{"compound": "Ge4Se3S", "space_group": "P-1, no. 2", "system": "Te_Se defect, ordered alloy, Wyckoff position 2i, coordinated by 3 Ge at an average distance of 2.56 Å", "method": "DD-RSH-CAM", "d_min(Te–Ge), q = 0 [Å]": 2.71, "Δr(Te) from the lattice site, q = 0 [Å]": 0.11}